compound  symmetry  system  theory  remark  result  measured
CuPtSn8  C222  -  DFT-HSE06  -  calculated VBM–CBM gap 0.00 eV  -
GeSi5  I-4m2  -1.6% uniaxial strain along [001]  B1WC  -  calculated VBM–CBM gap 1.00 eV  -
Zr3S2Se4  R3  -  DFT (LDA)  -  calculated minimum direct band gap 1.058 eV  -
Hf2SnPtSe8  P2/m  +2.4% uniaxial strain along [100]  rVV10  -  density of states within about 0.4 eV of the Fermi energy 0.285 states/eV per atom; E_strained − E_unstrained 3.036 meV/atom; uniaxial normal stress (compression negative) 1.676 GPa  -
rhombohedral Bi2Te3  -  uniaxially strained by +1.5% along [11-20]  HSE06+D3(BJ)  without LO-TO splitting  maximum zone-center phonon frequency (no LO-TO splitting) 152 cm^-1  unstrained Bi2Te3 (R-3m): highest zone-centre phonon = 134 cm⁻¹ (single crystal, 298 K, A1g Raman mode, bulk, Raman spectroscopy)
NiCu4  I4/m  (001)-plane biaxial strain: +1.2%  optPBE-vdW  -  calculated VBM–CBM gap 0.00 eV  unstrained Cu0.8Ni0.2 (alloy): band gap = 0 eV (metallic, no gap)
Cs2KZrOH5  I4mm  -  SevenNet-l3i5 (machine-learned potential)  -  lowest zone-centre optic mode frequency (negative when imaginary) -54.48 cm^-1  -
Al2BiSbO8  Cmmm  -  MN12-SX  -  calculated minimum direct band gap 2.767 eV  -
Nb5W  Cmmm  -  DFT-HSE06  -  volume 17.4 Å3/atom  -
CoRh2Pt  I-4m2  -  DFT-r2SCAN  -  magnetic moment per atom 0.74 Bohr magnetons per atom  -
AlRhF6  R-3  -1.5% uniaxial strain along [1-100]  DFT-PBEsol  -  lowest zone-centre optic mode frequency (negative when imaginary) 161.8 cm^-1; average high-frequency dielectric constant 2.965; directionally averaged long-wavelength refractive index 1.722  -
MgAl2Se4 spinel  -  -  AM05  -  isotropic shear modulus μ (Hill approximation) 27.98 GPa; VRH Young's modulus 73.54 GPa; elastic modulus C11 84.81 GPa; elastic modulus C12 56.57 GPa; elastic modulus C44 44.11 GPa  -